Within HSE06 on r2SCAN geometries, the (6,2) DSSF on (0001) in C1 Si1 [P63mc, hexagonal] (4H polytype, Zhdanov numbers counted towards the Si face, under 3% compressive strain along the plane's normal, counting the work against that constant stress) is found to have an electron potential-energy step across the fault, towards the cation face of -0.358 eV.